PbHgSe2 (P3m1) was studied in SOGGA11 (remark: without LO-TO splitting), where its highest zone-center phonon equals 149 cm-1.

Within hybrid DFT (HSE06), monoclinic TaW₂Ti intermetallic (Pm) is found to have a formation energy of -0.02 eV/atom.

Within DFT (PBEsol), tetragonal strontium beryllium arsenide SrBe₂As₂ (I4/mmm) is found to have a hole mass (harmonic mean over directions) of 0.159 m_e.

orthorhombic lead tin sulfide Pb₂SnS₃ (Immm) (+0.5% biaxial strain in the (010) plane) was studied in DFT (r2SCAN), where its theoretical smallest direct gap equals 0.226 eV.

Within DFT (PBEsol), rhombohedral Sr₂CuO₂Cl (R-3m) is found to have a bulk modulus of 55 GPa.

trigonal CaBiAsO₆ (P312) (+0.5% biaxial strain in the (11-20) plane) was studied in DFT (r2SCAN), where its lattice constant c equals 5.052 Å, its density equals 5.878 g/cm³, its mean distance to the nearest neighbour equals 1.940 Å, its shortest distance from Ca to its first shell of neighbours equals 2.405 Å, its longest distance from Ca to its first shell of neighbours equals 2.415 Å and its strain normal to the (11-20) plane equals -0.363 %.

Ti2VAlC2 (P63mc) was studied in rev-vdW-DF2, where its density of states within about 0.4 eV of the Fermi level equals 0.418 states/eV per atom.

Within DFT (PBEsol), TiPdAuIn (F-43m) is found to have a resistivity times mean free path, ρλ (mean over directions) of 12.88 10⁻¹⁶ Ω m².

tetragonal tin silicide SnSi₅ (I-4m2) (+3% uniaxial strain along [001], other dimensions held) was studied in evGW@r2SCAN, where its theoretical smallest direct gap equals 1.085 eV.

Within r2SCAN+D3(BJ), orthorhombic Ga₃NP₂ (Imm2) (remark: doubtful: it includes the strain energy of another functional's geometry) is found to have a formation energy of -0.45 eV/atom.

orthorhombic Au₅Tl intermetallic (Cmmm) was studied in BLYP, where its volume equals 20.5 Å³/atom.

tetragonal Sr₃ZnN₂O (P4/mmm) was studied in revM06, where its volume equals 18.7 Å³/atom.

Within hybrid DFT (HSE06), Ca2ZnO3 (Immm) is found to have a lattice constant a of 3.260 Å, a lattice constant b of 4.713 Å, a lattice constant c of 9.744 Å, a density of 4.293 g/cm³ and a mean distance to the nearest neighbour of 2.248 Å.

Cd2HgZnSe4 (Cm) (+0.8% biaxial strain in the (001) plane) was studied in B3PW91, where its theoretical smallest direct gap equals 1.341 eV.

rhombohedral mercury lead chloride HgPbCl₆ (R-3) was studied in optB88-vdW, where its lowest optical phonon at the zone centre (negative if imaginary) equals 38.31 cm⁻¹.

tetragonal cadmium tin selenide Cd₃SnSe₄ (I-42m) (-1% uniaxial strain along [100]) was studied in DFT (PBEsol), where its energy relative to the unstrained cell equals 0.150 meV/atom and its uniaxial stress, positive in tension equals -0.155 GPa.